Calculated properties

DFT (r2SCAN) predicts that the (11-20) rhombohedral PtNiO2 surface (space group R-3m) (8.5 Å film) (remark: not the ground state) has a WF of 4.88 eV.

DFT-LDA predicts that the (11-20) hexagonal IrB3 surface (space group P6_3/mmc) (7.3 Å film) has a WF of 5.60 eV.

PBEsol+SOC gives a film, in (101) orientation, of MgSc4Ag (about 13 Å thick, with Y for the outermost Sc) a WF of 3.06 eV.

DFT (r2SCAN) predicts that the (11-20) surface of Mg4IrRhGe2 (space group P-6m2) (10.7 Å film) has a WF of 4.26 eV.

DFT-LDA predicts that the (110) monoclinic Cu7Al3 surface (space group C2/m) (3.6 Å film) (remark: doubtful: the cells may differ in a second way, such as a distortion that only some of them made, so their differences needn't come from the stated change) has a WF of 4.68 eV.

TASK gives the (001) surface of BaIr2 (space group P4332) (10.0 Å film) a WF of 2.85 eV.

hybrid DFT (HSE06) predicts that a (110) film of Mn2FeGe (about 8 Å thick) (remark: doubtful) has a WF of 4.27 eV.

DFT (PBEsol) predicts that the (001) monoclinic CrFe2Pd8 surface (space group C2/m) (11.6 Å film) (remark: not the ground state) has a WF of 4.55 eV.

DFT (r2SCAN) gives the (10-11) rhombohedral Pd2Ni3 surface (space group R-3m) (4.5 Å film) a WF of 4.78 eV.

HISS+SOC predicts that the (11-20) surface of Ta4ZnGaC2 (space group P-6m2) (6.2 Å film) has a WF of 3.75 eV.

hybrid DFT (HSE06) predicts that the (100) tetragonal MgMo2Si2 surface (space group P4/mbm) (13.2 Å film) has a WF of 4.19 eV.

WC predicts that a film, in (110) orientation, of PdCu4Zn5 (about 8 Å thick) has a WF of 4.53 eV.

HSE12 predicts that the (110) tetragonal AgCu3 surface (space group P4/mmm) (3.8 Å film) has a WF of 4.46 eV.

r2SCAN+D3(BJ)-ATM+SOC gives the (101) tetragonal Sr4SnP surface (space group P4/mmm) (8.7 Å film) a WF of 1.87 eV.

hybrid DFT (HSE06) gives the (100) surface of Ga5P4Sb (space group I-4) (4.4 Å film) a WF of 4.41 eV.

DFT-LDA gives the (10-10) hexagonal Hf3RhCo2Al3 surface (space group P-62m) (11.9 Å film) a WF of 4.21 eV.